mBEEF gives SrPb2Te2Se in C2 (remark: doubtful: it includes the strain energy of another functional's geometry) an E_mix (ref. SrPb2Te3 and SrPb2Se3, both Immm) of 13.06 meV atom⁻¹.